Formula & Symmetry & Case & Method & Remark & Result \\
\hline
Ba-La-Au compound Ba₂LaAu₆ & P6/mmm & - & DFT-r2SCAN & - & electric field gradient (EFG) Vzz at gold nuclei 29.3 ×10²¹ V/m²; ηQ(Au) 0.34; size of the Au NMR quadrupolar coupling CQ 387 MHz; highest pure quadrupole resonance frequency of gold 197 MHz \\
La₂HfO₅ (lanthanum hafnium oxide) & Pnma & electron transport & HSE06 + spin-orbit coupling & - & S at carrier concentration 1e+21 cm⁻³ and T = 300 K -49 uV/K \\
Li2CaGeO4 & I-42m & Al on Ge's site, in the growth that favours it most & r2SCAN with HSE06 band edges & - & formation energy ΔEf with the Fermi level at the center of the bandgap 0.22 eV \\
BaSi(PO₄)₂ & C2/m & Mn_Si, in the growth that favours it most & r2SCAN with HSE06 band edges & - & formation energy ΔEf with the Fermi level at the center of the bandgap -0.19 eV \\
CrV2S4 & C2/m & neutral V vacancy, V-rich & DFT-r2SCAN & ends as Cr on V's site beside a vacancy of Cr & change in net magnetic moment 2.6 μB \\
VCrGeC & P-3m1 & - & r2SCAN + spin-orbit coupling & - & chromium orbital moment m_orb for S ∥ c -0.011 μB; μ_orb of Cr (spins ∥ a) -0.009 μB \\
Mg3HgO4 & Cmmm & Ni on Mg's site, site 2a at 0 0 0, in equilibrium with the phases into which the crystal would decompose & r2SCAN with HSE06 band edges & - & formation energy ΔEf with the Fermi level at the center of the bandgap -0.06 eV \\
Mn2CoSi & I4/mmm & - & r2SCAN + spin-orbit coupling & - & magnetocrystalline anisotropy K 0.28 MJ/m³; magnetic anisotropy energy (MAE) 0.026 meV per magnetic atom; magnetocrystalline anisotropy field μ₀H_A 0.91 T; magnetic hardness parameter κ 0.77; theoretical maximum energy product 116 kJ/m³ \\